First-principles data

We ran r²SCAN on V2Au3N in P-3m1 and found that its ΔEf is -0.51 eV/atom.
We ran HSE06 on BiLiMgNi in F-43m and found that its ΔEf is -0.28 eV/atom.